Crystal, Space group, Case, Functional, Result
(110) NiPdCoFe surface, "P4mm, tetragonal", 7.2-Å-thick slab, vdW-DF-C09, computed band gap 0.00 eV
Ag4CoFeSc6, "Amm2, orthorhombic", -, optB86b-vdW, density of states within about 0.4 eV of the Fermi level 0.805 states/eV per atom
ordered In0.25Al0.75As0.5Sb0.5, "R3m, rhombohedral", "neutral antisite antimony on the indium sublattice, 32 atoms/cell", HSE06 hybrid DFT, computed gap between filled and empty levels 0.081 eV; net spin moment of the cell 0.000 μB; largest spin moment on one atom 0.000 μB
Ga2Al2In2Te5Se, "Cm, monoclinic", -, HSE06+D3, computed band gap 1.76 eV
Sn2Hf3S5Se5, "P3m1, trigonal", "neutral antisite sulfur on the tin sublattice (site 2 of 2), 45 atoms/cell", r²SCAN+rVV10, mean outward shift of the defect site's first shell of neighbours -0.065 Å; largest shift of a host atom 0.157 Å
Nb5Te4, "I4/m, tetragonal", "sodium substitutional on niobium (12-fold site), 1 of 15 replaced", r2SCAN meta-GGA, lattice constant a 10.36 Å; lattice constant c 3.725 Å; mean distance from the doped site to its 12 nearest neighbours 3.081 Å; change in volume per atom 0.065 %
Zn2SiO4, "I-42d, tetragonal", "molybdenum substitutional on zinc, 1 of 16 replaced", DFT (PBEsol), net spin moment of the cell 3.926 μB
Pd5Ir3, "Cmmm, orthorhombic", -, r2SCAN meta-GGA, lattice constant a 7.772 Å; lattice constant b 7.796 Å; lattice constant c 3.868 Å; density 15.71 g/cm³; mean distance to the nearest neighbour 2.707 Å; mean distance from Ir to its 12 nearest neighbours 2.743 Å
Nb13Ti3, "Amm2, orthorhombic", -, optB86b-vdW, density of states within about 0.4 eV of the Fermi level 1.536 states/eV per atom
Al2Cu8NiRu, "P3m1, trigonal", "platinum substitutional on nickel, 1 of 4 replaced", r2SCAN meta-GGA, substitution energy -0.37 eV
Bi2NiRb2, "Cmcm, orthorhombic", -, r2SCAN meta-GGA, formation energy -0.30 eV per atom
Zn3SiGe2P6, "C2, monoclinic", -, HSE06 hybrid DFT, volume 19.7 Å³ per atom